SrCaTe4 (P4/nbm) by DFT-LDA (remark: doubtful: it includes the strain energy of another functional's geometry) => energy of formation -1.15 eV/atom
MgAuAg3 (C2/c) by HISS => density of states within about 0.4 eV of the Fermi level 0.227 states/eV per atom
Mg3Nb6O11 (P-3m1), substitutional tungsten impurity at the magnesium site (6-fold site), 1/6 substitution by r2SCAN meta-GGA (remark: doubtful) => largest spin moment on one atom 1.064 μB
NiAs-type TiSe (P63/mmc), Hf substituting for Ti, 1 in 18 by r2SCAN+rVV10 => substitution energy 0.18 eV